Calculated properties

Task: estimate the PET-MAD-S 1.6 (machine-learned potential) result for YNbCN in P-6m2.
Answer: enthalpy of formation -1.07 eV/atom